Calculated properties

Cs$_3$OCl (Pnma, No. 62) / r²SCAN + spin-orbit coupling / spin-orbit-induced spin splitting in the valence band: 0.00 meV / linear-in-k valence-band spin-splitting parameter: 0.00 eV Å / spin splitting Δ$_{CB}$: 0.00 meV / conduction-band spin-splitting constant α: 0.00 eV Å
Bi$_3$Sr$_5$F (I4/mcm, No. 140) / r²SCAN + spin-orbit coupling / spin-orbit-induced spin splitting in the valence band: 0.00 meV / linear-in-k valence-band spin-splitting parameter: 0.00 eV Å / spin splitting Δ$_{CB}$: 0.00 meV / conduction-band spin-splitting constant α: 0.00 eV Å
Ag2BiScS4 (P2/m) / r²SCAN + spin-orbit coupling / spin-orbit-induced spin splitting in the valence band: 0.00 meV / linear-in-k valence-band spin-splitting parameter: 0.00 eV Å / spin splitting Δ$_{CB}$: 0.00 meV / conduction-band spin-splitting constant α: 0.00 eV Å
Ba9Sc2Si6O24 (R-3) / r²SCAN + spin-orbit coupling / spin-orbit-induced spin splitting in the valence band: 0.00 meV / linear-in-k valence-band spin-splitting parameter: 0.00 eV Å / spin splitting Δ$_{CB}$: 0.00 meV / conduction-band spin-splitting constant α: 0.00 eV Å
ZnIn2SnF6 (R-3) / r²SCAN + spin-orbit coupling / spin-orbit-induced spin splitting in the valence band: 0.00 meV / linear-in-k valence-band spin-splitting parameter: 0.00 eV Å / spin splitting Δ$_{CB}$: 0.00 meV / conduction-band spin-splitting constant α: 0.00 eV Å
Rb$_2$GeO$_2$Se (C2/m, No. 12) / r²SCAN + spin-orbit coupling / spin-orbit-induced spin splitting in the valence band: 0.00 meV / linear-in-k valence-band spin-splitting parameter: 0.00 eV Å / spin splitting Δ$_{CB}$: 0.00 meV / conduction-band spin-splitting constant α: 0.00 eV Å
In4SnSe8 (R3m) / r²SCAN + spin-orbit coupling / spin-orbit-induced spin splitting in the valence band: 0.00 meV / spin splitting Δ$_{CB}$: 0.00 meV
Cd2(OH)3Cl (Pnma) / r²SCAN + spin-orbit coupling / spin-orbit-induced spin splitting in the valence band: 0.00 meV / linear-in-k valence-band spin-splitting parameter: 0.00 eV Å / spin splitting Δ$_{CB}$: 0.00 meV / conduction-band spin-splitting constant α: 0.00 eV Å
Ag$_2$BaCl$_8$ (I422, No. 97) / r²SCAN + spin-orbit coupling / spin-orbit-induced spin splitting in the valence band: 0.00 meV / spin splitting Δ$_{CB}$: 0.00 meV
Rb4OBrCl (Cmcm) / r²SCAN + spin-orbit coupling / spin-orbit-induced spin splitting in the valence band: 0.00 meV / linear-in-k valence-band spin-splitting parameter: 0.00 eV Å / spin splitting Δ$_{CB}$: 0.00 meV / conduction-band spin-splitting constant α: 0.00 eV Å
Y6SeO12 (R-3) / r²SCAN + spin-orbit coupling / spin-orbit-induced spin splitting in the valence band: 0.00 meV / linear-in-k valence-band spin-splitting parameter: 0.00 eV Å / spin splitting Δ$_{CB}$: 0.00 meV / conduction-band spin-splitting constant α: 0.00 eV Å
C$_7$H$_5$ClO$_2$Ru (P2$_1$/c, No. 14) / r²SCAN + spin-orbit coupling / spin-orbit-induced spin splitting in the valence band: 0.00 meV / linear-in-k valence-band spin-splitting parameter: 0.00 eV Å / spin splitting Δ$_{CB}$: 0.00 meV / conduction-band spin-splitting constant α: 0.00 eV Å
TiZnAc$_2$O$_6$ (P4mm, No. 99) / r²SCAN + spin-orbit coupling / spin-orbit-induced spin splitting in the valence band: 0.00 meV / spin splitting Δ$_{CB}$: 1 meV
Bi$_2$ScNaK$_2$ (Ibam, No. 72) / r²SCAN + spin-orbit coupling / spin-orbit-induced spin splitting in the valence band: 0.00 meV / linear-in-k valence-band spin-splitting parameter: 0.00 eV Å / spin splitting Δ$_{CB}$: 0.00 meV / conduction-band spin-splitting constant α: 0.00 eV Å
Ca(AsF6)F (P-1) / r²SCAN + spin-orbit coupling / spin-orbit-induced spin splitting in the valence band: 0.00 meV / linear-in-k valence-band spin-splitting parameter: 0.00 eV Å / spin splitting Δ$_{CB}$: 0.00 meV / conduction-band spin-splitting constant α: 0.00 eV Å
GaRb$_3$P$_2$ (Ibam, No. 72) / r²SCAN + spin-orbit coupling / spin-orbit-induced spin splitting in the valence band: 0.00 meV / linear-in-k valence-band spin-splitting parameter: 0.00 eV Å / spin splitting Δ$_{CB}$: 0.00 meV / conduction-band spin-splitting constant α: 0.00 eV Å